Calculated properties

wurtzite-derived zinc silicon nitride | hybrid DFT (HSE06) | volume per atom: 10.3 Å³/atom